First-principles data

Formula & Space group & Theory & Remark & Result \\
\hline
junction between Al0.75In0.25N and Ga0.6875Al0.3125N on GaN(0001) & - & HSE06 with spin–orbit coupling & the electron barrier from the first layer into the second missed its lab check & conduction band offset of Ga0.6875Al0.3125N with respect to Al0.75In0.25N 0.319 eV \\
HgBe2Br6 & C2/c & r²SCAN+rVV10 & - & electric field gradient Vzz at Hg -15.0 ×10²¹ V/m²; Hg quadrupolar asymmetry parameter ηQ 0.57; absolute value of eQV_zz/h at the mercury nucleus 140 MHz; maximum mercury nuclear quadrupole resonance (NQR) frequency 73.6 MHz \\